DFT results

compound  space group  theory  shortest Pd–Ge distance [Å]  shortest Pd–Cu distance [Å]
orthorhombic palladium copper germanide Pd₆Cu₅Ge  Cmmm  r2SCAN  2.54  2.55